{"formula": "β-Si3N4(0001) terminated with 6.0 NH2 and 6.0 NH groups per nm²", "case": "reaction Al-N-H* + Ti(NMe2)4 → Al-N-Ti(NMe2)3* + HNMe2 (next cycle's ligand exchange; following N-H* + AlMe3 → N-AlMe2* + CH4 and then N-AlMe2* + NH3 → N-AlMe(NH2)* + CH4 and then N-AlMe(NH2)* + NH3 → N-Al(NH2)2* + CH4; the grafted Al is bonded to one N and two NH2 of the surface), 1.50 nm² cell", "xc": "r2SCAN+rVV10", "remark": "charges from the smooth valence density", "Bader partial charge q of the H reaction center in the transition state [e]": 0.47, "Bader partial charge q of the Ti reaction center in the transition state [e]": 2.13}
{"formula": "hydroxylated bixbyite Y2O3(111) with 3.1 bridging OH/nm²", "case": "reaction O-H* + InMe3 → O-InMe2* + CH4 (first ligand exchange), 1.94 nm² cell", "xc": "r2SCAN+rVV10", "Bader charge of reacting H (TS) [e]": 0.42, "Bader charge of reacting In (TS) [e]": 1.39, "Bader charge of reacting C (TS) [e]": -0.40}
{"formula": "hydroxylated (0001) surface of hexagonal La2O3 with 10.0 OH groups per nm²", "case": "reaction O-H* + ZnEt2 → O-ZnEt* + C2H6 (first ligand exchange), 1.20 nm² cell", "xc": "r2SCAN+rVV10", "Bader charge of reacting H (TS) [e]": 0.48, "Bader charge of reacting Zn (TS) [e]": 1.04, "Bader charge of reacting C (TS) [e]": -0.35}